Computed values

[PBEsol+DMFT at 600 K with a fixed double counting, paramagnetic] NiBeB (Pnma), double counting: fixed, bands: pbesol, kelvin: 600: DMFT gap in the paramagnetic phase = 0.0 eV, DMFT mass enhancement = 1.14, DMFT Sommerfeld coefficient per mole of formula units = 3.1 mJ/(mol K²), largest long-lived local moment of the paramagnet along a single axis from dynamical mean-field theory = 0.03 Bohr magnetons, largest equal-time local moment ⟨m_z²⟩^(1/2) from dynamical mean-field theory (DMFT) = 1.02 Bohr magnetons
[r2SCAN+DMFT at 600 K with a fixed double counting, paramagnetic] Co3Ni (I4/mmm), double counting: fixed, bands: r2scan, kelvin: 600: DMFT gap in the paramagnetic phase = 0.0 eV